First-principles data

We ran r²SCAN + T-matrix and Boltzmann transport on the O vacancy in monoclinic Ga2O3 (threefold (two tetrahedral Ga neighbors) O site, neutral, 1e20 defects/cm³, 300 K, relaxation-time approximation) (remark: this method missed its lab check; a lower structure may have been missed; this charge state may not be the stable one) and found that its phonon frequency at 50% cumulative lattice thermal conductivity is 2.1 THz and its MFP below which phonons contribute 50% of the lattice thermal conductivity is 82 nm.

We ran HSE06 (partly with r²SCAN force constants) + T-matrix and Boltzmann transport on Te on C's site in 4H-SiC (P63mc) (4H polytype, quasi-cubic (k) C site, charge +2, no free-carrier scattering, 1e20 defects/cm³, 300 K, relaxation-time approximation) (remark: the same calculation in r2SCAN missed its lab check on dopants that give free carriers; the defect's scattering is probably a little low; from a small supercell, whose images affect the defect strongly) and found that its phonon frequency at 50% cumulative lattice thermal conductivity is 2.6 THz and its MFP below which phonons contribute 50% of the lattice thermal conductivity is 710 nm.

When the Zr vacancy in monoclinic O2Zr (P2_1/c) (q = -4, defect density 1×10²⁰ cm⁻³, RTA at 300 K, without phonon-carrier scattering) is calculated with r²SCAN + T-matrix and Boltzmann transport (remark: this method missed its lab check on dopants that give free carriers; the defect's scattering is probably a little low; the change in the bonds probably reaches beyond the atoms calculated; the host's anharmonic force constants fit less well than usual; a lower structure may have been missed; this charge state may not be the stable one), the phonon frequency at 50% cumulative lattice thermal conductivity is 2.9 THz and the MFP below which phonons contribute 50% of the lattice thermal conductivity is 11 nm.

We ran HSE06 (partly with r²SCAN force constants) + T-matrix and Boltzmann transport on C on O's site in rutile SnO2 (P42/mnm) (charge +4, C relaxed off the site, like an interstitial beside a vacancy, no free-carrier scattering, 1e20 defects/cm³, 300 K, relaxation-time approximation) (remark: the same calculation in r2SCAN missed its lab check on dopants that give free carriers; the defect's scattering is probably a little low; rough, as a distortion around the defect is nearly unstable) and found that its phonon frequency at 50% cumulative lattice thermal conductivity is 2.7 THz and its MFP below which phonons contribute 50% of the lattice thermal conductivity is 19 nm.

We ran r²SCAN + T-matrix and Boltzmann transport on the H interstitial in diamond cubic Si (q = -1, defect density 1×10²⁰ cm⁻³, RTA at 300 K, without phonon-carrier scattering) (remark: this method missed its lab check on dopants that give free carriers) and found that its phonon frequency at 50% cumulative lattice thermal conductivity is 2.1 THz and its MFP below which phonons contribute 50% of the lattice thermal conductivity is 980 nm.

We ran PBEsol (partly with r²SCAN force constants) + T-matrix and Boltzmann transport on Ge on Ga's site in zinc-blende GaSb (F-43m) (charge +1, no free-carrier scattering, 1e20 defects/cm³, 300 K, relaxation-time approximation) (remark: the same calculation in r2SCAN missed its lab check on dopants that give free carriers; the defect's scattering is probably a little low; the change in the bonds probably reaches beyond the atoms calculated; the host's gap nearly or wholly closes in this functional) and found that its phonon frequency at 50% cumulative lattice thermal conductivity is 1.1 THz and its MFP below which phonons contribute 50% of the lattice thermal conductivity is 440 nm.

We ran r²SCAN + T-matrix and Boltzmann transport on Na substituting for Si in beta-N4Si3 (q = -3, defect density 1×10²⁰ cm⁻³, RTA at 300 K, without phonon-carrier scattering) (remark: this method missed its lab check on dopants that give free carriers; the defect's scattering is probably a little low; this method makes the pure crystal's conductivity far too high) and found that its phonon frequency at 50% cumulative lattice thermal conductivity is 2.6 THz and its MFP below which phonons contribute 50% of the lattice thermal conductivity is 440 nm.

We ran HSE06 (partly with r²SCAN force constants) + T-matrix and Boltzmann transport on the B interstitial in alpha-Ge (q = +1, defect density 1×10²⁰ cm⁻³, RTA at 300 K, without phonon-carrier scattering) (remark: the same calculation in r2SCAN missed its lab check on dopants that give free carriers; from a small supercell, whose images affect the defect strongly) and found that its phonon frequency at 50% cumulative lattice thermal conductivity is 1.0 THz and its MFP below which phonons contribute 50% of the lattice thermal conductivity is 1100 nm.

We ran PBEsol (partly with r²SCAN force constants) + T-matrix and Boltzmann transport on Ti substituting for B in zinc-blende BP (defect charge +1, Ti in a relaxed off-site position, scattering by free carriers excluded, 1e20 defects per cm³, at 300 K within the RTA) (remark: the same calculation in r2SCAN missed its lab check on dopants that give free carriers; from a small supercell, whose images affect the defect strongly) and found that its phonon frequency at 50% cumulative lattice thermal conductivity is 2.6 THz and its MFP below which phonons contribute 50% of the lattice thermal conductivity is 940 nm.

When Nb on Mg's site in MgO (Fm-3m) (neutral, 3 unpaired electrons, 1e20 defects/cm³, 300 K, relaxation-time approximation) is calculated with HSE06 (partly with r²SCAN force constants) + T-matrix and Boltzmann transport (remark: the same calculation in r2SCAN missed its lab check; leaves out scattering by the defect's spin or reorientation), the phonon frequency at 50% cumulative lattice thermal conductivity is 5.9 THz and the MFP below which phonons contribute 50% of the lattice thermal conductivity is 26 nm.

We ran r²SCAN + T-matrix and Boltzmann transport on Er substituting for Ga in wurtzite GaN (P6_3mc) (charge state 0, defect concentration 1×10²⁰ cm⁻³, T = 300 K, within the RTA) (remark: this method missed its lab check) and found that its phonon frequency at 50% cumulative lattice thermal conductivity is 3.5 THz and its MFP below which phonons contribute 50% of the lattice thermal conductivity is 140 nm.

We ran PBEsol (partly with r²SCAN force constants) + T-matrix and Boltzmann transport on Sb substituting for P in cubic InP (F-43m) (charge state 0, defect concentration 1×10²⁰ cm⁻³, T = 300 K, within the RTA) (remark: the same calculation in r2SCAN missed its lab check) and found that its phonon frequency at 50% cumulative lattice thermal conductivity is 1.1 THz and its MFP below which phonons contribute 50% of the lattice thermal conductivity is 270 nm.